r2SCAN-D4/SMD//B3LYP-D4 with no outer waters gives the aqueous conversion of [TaO(C2H3O2)2(OH)2(H2O)]⁻ (distorted octahedral, singlet, ligand bound by 2 carboxyl O) to [TaO(C2H3O2)2(OH)2]⁻ (pentagonal bipyramidal, singlet, ligand bound by 4 carboxyl O) (balanced by liquid water; ligand, in any protonation state: acetate) (remark: not checked against measurements) a standard-state Gibbs free energy change (25 °C) of 4.8 kJ mol⁻¹.

PBE0-D3(BJ)/SMD//B3LYP-D4 with no outer waters gives the aqueous conversion of [B(H2PO4)2(OH)(H2O)] (tetrahedral, singlet, ligand bound by 2 phosphoryl O, protonated at phosphoryl O ×4) to [B(H2PO4)2(OH)] (trigonal planar, singlet, ligand bound by 2 phosphoryl O, protonated at phosphoryl O ×4) (balanced by liquid water; ligand, in any protonation state: phosphate) (remark: not checked against measurements) a standard-state Gibbs free energy change (25 °C) of 7.3 kJ mol⁻¹.

r2SCAN-D4/SMD//B3LYP-D4 with no outer waters predicts that the aqueous conversion of [Ce(C6H4NO2)(H2O)7]²⁺ (capped square antiprismatic, doublet, ligand bound by 1 carboxyl O and 1 ring N) to [Ce(C6H4NO2)(H2O)8]²⁺ (capped square antiprismatic, doublet, ligand bound by 1 carboxyl O) (balanced by liquid water; ligand, in any protonation state: picolinate) (remark: not checked against measurements; Ce's f orbital was held fixed, which can move it by several kJ/mol) has a standard-state Gibbs free energy change (25 °C) of 5.8 kJ mol⁻¹.

LC-ωPBE-D3(BJ)/SMD//B3LYP-D4 with no outer waters predicts that the aqueous conversion of [Hf(C4H3O5)(OH)(H2O)3] (distorted capped octahedral, singlet, ligand bound by 1 alcohol O and 2 carboxyl O) to [Hf(C4H4O5)(OH)2(H2O)] (octahedral, singlet, ligand bound by 1 alcohol OH and 2 carboxyl O, protonated at coordinated alcohol O) (balanced by liquid water; ligand, in any protonation state: L-malate) (remark: not checked against measurements) has a standard-state Gibbs free energy change (25 °C) of -13.0 kJ mol⁻¹.

PBE0-D3(BJ)/SMD//B3LYP-D4 with no outer waters gives the aqueous conversion of [Zr(C2H4NO2)2(OH)3]⁻ (pentagonal bipyramidal, singlet, ligand bound by 2 amine N and 2 carboxyl O) to [Zr(C2H4NO2)2(OH)3(H2O)]⁻ (dodecahedral, singlet, ligand bound by 2 amine N and 2 carboxyl O) (balanced by liquid water; ligand, in any protonation state: glycinate) (remark: not checked against measurements) a standard-state Gibbs free energy change (25 °C) of 35.8 kJ mol⁻¹.

r2SCAN-D4/SMD//B3LYP-D4 with no outer waters gives the aqueous conversion of [Zr(C2H5O2)(OH)(H2O)5]²⁺ (distorted capped octahedral, singlet, ligand bound by 1 alcohol O, protonated at alcohol O) to [Zr(C2H5O2)(OH)(H2O)6]²⁺ (dodecahedral, singlet, ligand bound by 1 alcohol O, protonated at alcohol O) (balanced by liquid water; ligand, in any protonation state: ethylene glycol) (remark: not checked against measurements) a standard-state Gibbs free energy change (25 °C) of 9.2 kJ mol⁻¹.

ωB97M-V/SMD//B3LYP-D4 with no outer waters gives the aqueous conversion of [Ce(NO3)(H2O)8]³⁺ (tricapped trigonal prismatic, singlet, ligand bound by 1 O) to [Ce(NO3)(H2O)7]³⁺ (capped square antiprismatic, singlet, ligand bound by 2 O) (balanced by liquid water; ligand, in any protonation state: nitrate) (remark: not checked against measurements) a standard-state Gibbs free energy change (25 °C) of -15.6 kJ mol⁻¹.

LC-ωPBE-D3(BJ)/SMD//B3LYP-D4 with no outer waters predicts that the aqueous conversion of [V(C2H4O2)(OH)(H2O)4]²⁺ (octahedral, triplet, ligand bound by 1 carboxyl O, protonated at carboxyl O) to [V(C2H3O2)(H2O)6]²⁺ (capped trigonal prismatic, triplet, ligand bound by 1 carboxyl O) (balanced by liquid water; ligand, in any protonation state: acetate) (remark: not checked against measurements) has a standard-state Gibbs free energy change (25 °C) of 46.9 kJ mol⁻¹.

ωB97M-V/SMD//B3LYP-D4 with no outer waters predicts that the aqueous conversion of [Hg(C2H3O2)(OH)(H2O)2] (distorted seesaw, singlet, ligand bound by 1 carboxyl O) to [Hg(C2H3O2)(OH)(H2O)] (T-shaped, singlet, ligand bound by 1 carboxyl O) (balanced by liquid water; ligand, in any protonation state: acetate) (remark: not checked against measurements) has a standard-state Gibbs free energy change (25 °C) of -8.2 kJ mol⁻¹.

LC-ωPBE-D3(BJ)/SMD//B3LYP-D4 with no outer waters gives the aqueous conversion of [Ce(SO3)(H2O)7]⁺ (capped square antiprismatic, doublet, ligand bound by 2 O) to [Ce(SO3)(H2O)6]⁺ (dodecahedral, doublet, ligand bound by 2 O) (balanced by liquid water; ligand, in any protonation state: sulfite) (remark: not checked against measurements) a standard-state Gibbs free energy change (25 °C) of -4.6 kJ mol⁻¹.

PBE0-D3(BJ)/SMD//B3LYP-D4 with no outer waters gives the aqueous conversion of [Zr(C2H3O3)(OH)(H2O)5]²⁺ (dodecahedral, singlet, ligand bound by 1 alcohol OH and 1 carboxyl O, protonated at coordinated alcohol O) to [Zr(C2H2O3)(H2O)6]²⁺ (dodecahedral, singlet, ligand bound by 1 alcohol O and 1 carboxyl O) (balanced by liquid water; ligand, in any protonation state: glycolate) (remark: not checked against measurements) a standard-state Gibbs free energy change (25 °C) of -8.4 kJ mol⁻¹.

ωB97M-V/SMD//B3LYP-D4 with no outer waters gives the aqueous conversion of [Co(C2H6NO)(H2O)4]²⁺ (octahedral, singlet, ligand bound by 1 alcohol O and 1 amine N) to [Co(C2H7NO)(OH)(H2O)3]²⁺ (octahedral, quintet, ligand bound by 1 alcohol OH and 1 amine N, protonated at coordinated alcohol O) (balanced by liquid water; ligand, in any protonation state: ethanolamine) (remark: not checked against measurements) a standard-state Gibbs free energy change (25 °C) of 38.2 kJ mol⁻¹.